First-principles data

Crystal & Space group & System & Theory & Result \\
\hline
TlFeO2 & R-3c, rhombohedral & - & r2SCAN & density 7.60 g/cm^3; energy above the lowest-energy combination of other phases -49 meV/atom; atomization energy per atom 4.46 eV/atom \\
CuFe$_2$CrS$_5$ & No. 62 & transition: Néel & r2SCAN fit to orders & θ$_{CW}$ (fit to energies of magnetic configurations) -1689 K \\
LuNi$_4$Cd & No. 216 & - & r2SCAN & atomic volume 13.7 A^3/atom \\
Li$_2$BeF$_4$ & No. 227 & - & an optimally tuned hybrid (PBE-based) & theoretical smallest vertical gap minus fundamental gap at the optimally tuned hybrid level 0.02 eV; SR exact-exchange weight from optimal tuning 47.7 %; spread of the Wannier function used for tuning 0.54 Å² \\
VRh$_6$GaH$_2$ & No. 225 & - & r2SCAN & magnetization M 0.00 μB/atom \\
PaCI & No. 129 & start: HSE06 & GW (G0W0@HSE06) & theoretical band gap 1.83 eV \\
DyNi4B4 & P42/nmc, tetragonal & - & PBE & atomic volume 10.0 A^3/atom \\
LuOF & P21/c & - & HSE06 & atomic volume 13.5 A^3/atom \\
Be$_2$(BO$_3$)Cl & No. 167 & - & HSE06 & theoretical E$_g$^dir 7.41 eV \\
rock-salt PbS & - & - & HSEsol & magnetization M 0.00 μB/atom \\
Co$_3$SeS$_5$ & No. 31 & - & r2SCAN & density 5.15 g/cm^3; energy above the lowest-energy combination of other phases 20 meV/atom; atomization energy per atom 3.92 eV/atom; electronic DOS g(E$_F$) 0.33 per eV per atom \\
FeBe & No. 123 & - & r2SCAN & density 5.62 g/cm^3; energy above the lowest-energy combination of other phases 78 meV/atom; atomization energy per atom 4.33 eV/atom; electronic DOS g(E$_F$) 0.40 per eV per atom \\
Li$_5$Cr$_3$O$_8$ & No. 22 & - & r2SCAN+U & heat of formation -2.26 eV/atom \\
ordered LaTe$_{0.5}$S$_{1.5}$ & No. 28 & - & r2SCAN+rVV10 & density 5.56 g/cm^3; energy above the lowest-energy combination of other phases 78 meV/atom; atomization energy per atom 5.40 eV/atom; electronic DOS g(E$_F$) 0.08 per eV per atom \\
Cs$_3$Zr$_2$Cl$_9$ & No. 148 & - & r2SCAN+rVV10 & atomic volume 29.3 A^3/atom \\
CrMnGaC & No. 160 & - & PBE & density 7.00 g/cm^3; energy above the lowest-energy combination of other phases 12 meV/atom; atomization energy per atom 4.75 eV/atom; electronic DOS g(E$_F$) 0.47 per eV per atom \\